Computed values

When breakdown of CHCC(O)CCHCHC already adsorbed on iridium (111) into CCHCHCC(C)O* and CH* is calculated with optB88-vdW//rev-vdW-DF2 (remark: the same calculation in rev-vdW-DF2 missed its lab check), the activation barrier from the adsorbed reactant is 1.34 eV.
When F atom transfer from adsorbed SiCl3F to the Si-terminated TaSi2(10-12) surface, leaving SiCl3* is calculated with optB88-vdW//rev-vdW-DF2 (remark: the same calculation in rev-vdW-DF2 missed its lab check; the saddle is mainly another motion than the bond's breaking), the activation barrier from the adsorbed reactant is 0.66 eV and the energy of the transition state relative to the gas-phase reactant is 0.16 eV.
When *AlHF → *AlF + *H over Mo(110) is calculated with RPBE//rev-vdW-DF2, the activation barrier from the adsorbed reactant is 0.04 eV.
When the reaction Mo(CH3C(CH2)(CH3)N)* → Mo* + CH3C(CH2)(CH3)N* on Si-terminated hexagonal MoSi2(10-11) is calculated with RPBE//rev-vdW-DF2 (remark: the saddle has no imaginary mode on a rigid slab; the surface itself rearranges; the barrier may be too low, as DFT didn't follow the whole path; a much lower path may exist), the activation barrier from the adsorbed reactant is 1.76 eV.
When the reaction Ti(CH3NCH2)(N(CH3)2)* → Ti(N(CH3)2)* + CH3NCH2* on Al-terminated γ-TiAl(110) is calculated with r2SCAN+rVV10//rev-vdW-DF2 (remark: the same calculation in rev-vdW-DF2 missed its lab check; the energy of spin polarization is rev-vdW-DF2's; the slab's lower magnetic state isn't used), the activation barrier from the adsorbed reactant is 1.97 eV.
When the reaction AlFI2* → AlFI* + I* on Al/Co-terminated CoAl(110) is calculated with RPBE//rev-vdW-DF2 (remark: an adsorbate has partly split), the activation barrier from the adsorbed reactant is 0.14 eV.
When the elementary step CH3C(CH2)NC(CH3)NC(CH2)CH3* → CH3C(CH2)NC(CH3)NC(CH2)CH2* + H* on the Ni-terminated (100) surface of δ-Ni2Si (axes b < a < c) is calculated with optB88-vdW//rev-vdW-DF2 (remark: the same calculation in rev-vdW-DF2 missed its lab check), the activation barrier from the adsorbed reactant is 0.90 eV.
We ran r2SCAN+rVV10//rev-vdW-DF2 on the reaction Al(C2H5)(dmap)* → Al(C2H5)* + dmap* on Al/Ni-terminated NiAl(110) (dmap: 1-dimethylamino-2-propoxide) (remark: the same calculation in rev-vdW-DF2 missed its lab check; DFT didn't follow the whole path) and found that its activation barrier from the adsorbed reactant is 1.21 eV.
We ran optB88-vdW//rev-vdW-DF2 on the reaction Sc(C2H5)Cp2* → Sc(C2H4)Cp2* + H* on Al/Sc-terminated Al3Sc(111) (remark: the same calculation in rev-vdW-DF2 missed its lab check) and found that its activation barrier from the adsorbed reactant is 0.93 eV.
When the dissociation of adsorbed NbCl into adsorbed Nb and Cl on Si-terminated NbSi2(10-12) is calculated with RPBE//rev-vdW-DF2, the activation barrier from the adsorbed reactant is 1.38 eV.
When H atom transfer from adsorbed SiH2Cl2 to the Si-terminated CoSi2(111) surface, leaving SiHCl2* is calculated with rev-vdW-DF2 (remark: this method missed its lab check; the saddle is mainly another motion than the bond's breaking), the activation barrier from the adsorbed reactant is 0.35 eV and the energy of the transition state relative to the gas-phase reactant is -0.01 eV.
We ran r2SCAN+rVV10//rev-vdW-DF2 on the surface reaction Ta(CH3O)N(ads) → Ta(CH3O)(ads) + N(ads) on ε-TaN(10-11) with N termination (remark: the same calculation in rev-vdW-DF2 missed its lab check; the saddle has no imaginary mode on a rigid slab) and found that its activation barrier from the adsorbed reactant is 1.43 eV.